First-principles data

hexagonal ScPt2Ga (#194); r²SCAN+SOC; electronic DOS in a window of about ±0.2 eV centered on the Fermi energy 0.529 states/eV per atom
ZrTaSe2Te2 (P3m1); r²SCAN+rVV10; electronic DOS in a window of about ±0.2 eV centered on the Fermi energy 0.502 states/eV per atom
tetragonal Pb4HgS3Se2 (#107); TASK; electronic DOS in a window of about ±0.2 eV centered on the Fermi energy 0.034 states/eV per atom
cubic CaLiYIn (#216); HSE06; electronic DOS in a window of about ±0.2 eV centered on the Fermi energy 0.503 states/eV per atom; mean Fermi speed 4.561 10⁵ m/s; isotropic shear modulus μ (Hill approximation) 29.24 GPa; aggregate Young's modulus Y (VRH) 70.37 GPa; C11 64.43 GPa; C12 27.08 GPa
BaRhIrSi2 (I-4m2); LDA; electronic DOS in a window of about ±0.2 eV centered on the Fermi energy 0.274 states/eV per atom
tetragonal KSnO3 (#99); optB86b-vdW; electronic DOS in a window of about ±0.2 eV centered on the Fermi energy 1.308 states/eV per atom
tetragonal RhIn2 (#123); r²SCAN+rVV10; electronic DOS in a window of about ±0.2 eV centered on the Fermi energy 0.465 states/eV per atom; mean Fermi speed 7.477 10⁵ m/s
CoCrF6 (R-3); r2SCAN (remark: not the ground state); electronic DOS in a window of about ±0.2 eV centered on the Fermi energy 1.327 states/eV per atom; spin polarization near the Fermi level 3.66 %; max. atomic spin moment m_s 3.024 Bohr magnetons
BaAu2As2 (P21/m); PBEsol; electronic DOS in a window of about ±0.2 eV centered on the Fermi energy 0.380 states/eV per atom; isotropic shear modulus μ (Hill approximation) 29.66 GPa; aggregate Young's modulus Y (VRH) 79.41 GPa; Poisson's ratio (Hill) 0.339; polycrystalline P-wave velocity 3.471 km/s; shear sound speed (polycrystalline) 1.714 km/s
cubic BiAuF6 (#225); WC (remark: doubtful: a missing or small moment may come from starting with too little spin, or none); electronic DOS in a window of about ±0.2 eV centered on the Fermi energy 0.438 states/eV per atom
tetragonal PtRhAl2 (#119), in the PtNiAl2 lattice; r²SCAN+rVV10; electronic DOS in a window of about ±0.2 eV centered on the Fermi energy 0.393 states/eV per atom; mean Fermi speed 6.234 10⁵ m/s; Drude ħω_p (rms average over x, y and z) 6.031 eV; Drude plasma frequency for light polarized in the basal plane 6.259 eV; ω_p ∥ c 5.546 eV; (ρλ)_avg over directions 9.665 10⁻¹⁶ Ω m²
cubic PtCu (#221); BEEF-vdW; electronic DOS in a window of about ±0.2 eV centered on the Fermi energy 1.303 states/eV per atom; mean Fermi speed 2.831 10⁵ m/s
cubic Ti2MoZn (#225); PBEsol; electronic DOS in a window of about ±0.2 eV centered on the Fermi energy 0.996 states/eV per atom; mean Fermi speed 3.015 10⁵ m/s; isotropic shear modulus μ (Hill approximation) 44.33 GPa; aggregate Young's modulus Y (VRH) 121.7 GPa; Drude ħω_p (rms average over x, y and z) 4.417 eV; (ρλ)_avg over directions 8.047 10⁻¹⁶ Ω m²
A15 Mo3Si (Pm-3n); PBEsol; electronic DOS in a window of about ±0.2 eV centered on the Fermi energy 0.490 states/eV per atom
trigonal YZrSnC (#164), in the ScZrSnC lattice; HSE06; electronic DOS in a window of about ±0.2 eV centered on the Fermi energy 0.290 states/eV per atom
tetragonal LaCu2Au (#123); r²SCAN+D3(BJ)-ATM+SOC; electronic DOS in a window of about ±0.2 eV centered on the Fermi energy 0.579 states/eV per atom; mean Fermi speed 4.851 10⁵ m/s
ScZrGa4 (F-43m); r²SCAN-L; electronic DOS in a window of about ±0.2 eV centered on the Fermi energy 0.435 states/eV per atom
trigonal AuPt2 (#164); LAK; electronic DOS in a window of about ±0.2 eV centered on the Fermi energy 1.165 states/eV per atom; mean Fermi speed 4.139 10⁵ m/s
tetragonal V2ZnCu (#99); MS2; electronic DOS in a window of about ±0.2 eV centered on the Fermi energy 0.933 states/eV per atom; mean Fermi speed 3.368 10⁵ m/s
hexagonal V4ZnAlC2 (#187); HSE06; electronic DOS in a window of about ±0.2 eV centered on the Fermi energy 0.450 states/eV per atom
tetragonal MnAg2AuS4 (#121), (001) biaxial strain, ε = +0.5%; r²SCAN+rVV10; electronic DOS in a window of about ±0.2 eV centered on the Fermi energy 0.475 states/eV per atom; spin polarization near the Fermi level 50.65 %; max. atomic spin moment m_s 3.002 Bohr magnetons; energy difference ΔE with respect to the unstrained lattice 0.075 meV per atom; direction-averaged in-plane stress σ_ip (positive for tension) 0.113 GPa
NiAs-type AlP (#194), at 8 GPa; HSE06; electronic DOS in a window of about ±0.2 eV centered on the Fermi energy 0.090 states/eV per atom
tetragonal Ag2InGa (#123); LDA; electronic DOS in a window of about ±0.2 eV centered on the Fermi energy 0.333 states/eV per atom
Mg6Ir2Cu (P-3m1); SCAN; electronic DOS in a window of about ±0.2 eV centered on the Fermi energy 0.399 states/eV per atom